Simulation summary

- Li$_6$S$_2$Se [I4/mmm], -1.5% biaxial strain parallel to (001): PBEsol (remark: without LO-TO splitting) top optical phonon 485 cm⁻¹
- Nb$_5$Sn [Cmmm]: r2SCAN density 8.714 g/cm³, mean distance to the nearest neighbour 2.845 Å, lattice constant a 4.624 Å, lattice constant b 13.79 Å, lattice constant c 3.485 Å, mean distance from the Nb site to its first shell of neighbours 3.051 Å
- AlLuMgO$_4$ [Imma]: r2SCAN+D3(BJ) static permittivity 11.7
- Ag$_2$AlGa$_5$ [I4/mmm]: r2SCAN+SOC density of states within about 0.2 eV of the Fermi level 0.387 states/eV per atom
- Ge$_2$In$_2$STe$_4$ [P$\bar{3}$m1]: LDA lowest optical phonon at the zone centre (negative if imaginary) -100.2 cm⁻¹
- MoFe2Al [Fm-3m]: PET-OMat-S (machine-learned potential) (remark: not the ground state) volume 12.5 Å³ per atom
- Ag$_2$AuIn [P4/mmm]: r2SCAN resistivity times mean free path, ρλ (along c) 13.12 10⁻¹⁶ Ω m²
- Ba2LaRuO6 [R-3], +1.5% biaxial strain in the (0001) plane, other dimensions held: r2SCAN+rVV10 (remark: not the ground state) net moment 0.30 μB per atom